Computed values

HISS predicts that O interstitial near the amorphous ZrO2/amorphous Al2O3 interface (5.3 Å into the amorphous ZrO2 from interface 1, bonded to 1 O + 2 Zr at charge +2, bonded to 3 Zr at charge -2) (remark: one site in one model; the same calculation in HSE06 missed its lab check) has a defect level (+1/0) above EV of a-ZrO2 of 2.03 eV.